DFT results

Q: What does r2SCAN+rVV10 give for diamond(111), with one H on each top C atom, after replacing 13.7 H per nm² by F (0.88 nm² cell) (remark: this method missed its lab check on level shifts)?
A: The E_HOMO of the slab's top half (vs. vacuum level) is -7.36 eV.

Task: estimate the HSE06//r2SCAN+rVV10 result for α-quartz SiO2(10-10) with 7.6 vicinal silanols per nm², after replacing 2.3 OH per nm² by F (1.31 nm² surface cell).
Answer: E_HOMO of the slab's top half (vs. vacuum level) -9.27 eV and LUMO energy of the top half of the slab with respect to the vacuum level -1.33 eV